DFT results

At the DFT-r2SCAN level, CoPtGeSi (Pmc21) (+3.6% shear strain between [001] and [100]) shows a density of states N(E) averaged over approximately E<sub>F</sub> ± 0.2 eV of 0.201 states/eV per atom, a ΔE vs. the undeformed cell of 5.951 meV per atom and a shear stress τ of 3.845 GPa.